DFT results

## Ga2RhMg3 (Immm), +1% uniaxial strain parallel to [100]
r²SCAN results
minimum optical phonon frequency ω_min at the Γ point (imaginary modes negative): 83.05 cm^-1

## Cu2ZnI4 (P-42m)
LDA results
hole effective mass mh* harmonically averaged over directions: 0.487 m_e
shear modulus (VRH average): 15.64 GPa
VRH-averaged elastic modulus E: 40.58 GPa
elastic stiffness coefficient c11: 46.51 GPa
elastic stiffness coefficient c12: 26.20 GPa
elastic stiffness coefficient c13: 27.51 GPa

## PbVO2 (R-3m), +1% uniaxial strain parallel to [1-100]
HSE06 results
calculated bandgap: 0.00 eV

## In2Tl3Cl2Br3 (Cm)
PBEsol results
volume: 33.4 A^3/atom

## IrV3Zr2 (R-3m)
PBEsol results
average DOS within approximately ±0.2 eV of the Fermi level: 0.698 states/eV per atom
shear modulus (VRH average): 69.53 GPa
VRH-averaged elastic modulus E: 186.0 GPa
elastic stiffness coefficient c11: 267.2 GPa
elastic stiffness coefficient c12: 133.3 GPa
elastic stiffness coefficient c13: 156.6 GPa

## strontium hafnium oxide (Cmcm), biaxial ε∥ = +3%, (001) plane
r²SCAN results
volume: 14.1 A^3/atom

## BiAlO3 (C2/m), +2% biaxial strain in (001), no Poisson relaxation
r²SCAN results
minimum optical phonon frequency ω_min at the Γ point (imaginary modes negative): 70.18 cm^-1

## LaNi4In (F-43m)
HSE06 results
formation energy from the elements: -0.26 eV atom⁻¹

## Rh3PtSr2 (R-3m)
MACE-MPA-0 (machine-learned potential) results
volume: 19.7 A^3/atom

## Al2Ga2Sb3As (Pmm2)
PET-OMat-S (machine-learned potential) results
volume: 28.5 A^3/atom

## Ni5Cr (Cmmm)
MACE-MPA-0 (machine-learned potential) results
remark: without LO-TO splitting
highest-frequency Γ mode without LO–TO splitting: 260 cm^-1

## Cr4Ga (I4/m)
PBEsol results
average DOS within approximately ±0.4 eV of the Fermi level: 0.690 states/eV per atom
maximum phonon frequency at Γ (simulation cell): 344.2 cm^-1

## Ni2LuSi2 (I4/mmm), -1% uniaxial strain parallel to [100]
HSE03+SOC results
calculated bandgap: 0.00 eV

## Au4CuAl (Cmmm)
PBEsol results
formation energy from the elements: -0.22 eV atom⁻¹

## SrLiP (P4/nmm)
PBEsol results
compression modulus: 47 GPa

## Ni3Ti2 (C2/m)
MACE-MPA-0 (machine-learned potential) results
volume: 12.8 A^3/atom

## NiPtCo4 (P6/mmm), 12 GPa
LDA results
average DOS within approximately ±0.2 eV of the Fermi level: 1.141 states/eV per atom
spin polarization near the Fermi level: -75.93 %
maximum site-projected spin moment: 1.676 Bohr magnetons

## ScFBrI (R3m)
rVV10 results
volume: 23.6 A^3/atom

## WMoRhCu (Pmmm)
HSE06 results
S-wave velocity of the polycrystalline material: 2.643 km/s
ΘD (elastic): 366.5 K

## Pt3Y2Ca (P4/mmm)
PBEsol results
volume: 20.6 A^3/atom

## PbPdS4 (C2/m)
optB86b-vdW results
volume: 21.0 A^3/atom

## Ti2CdC (R3m)
PET-OMat-S (machine-learned potential) results
volume: 15.2 A^3/atom

## GaAgSSe (R3m)
rVV10 results
volume: 24.8 A^3/atom

## Nb3Zr5 (P4/mmm)
HSE06 results
remark: doubtful: it includes the strain energy of another functional's geometry
formation energy from the elements: 0.19 eV atom⁻¹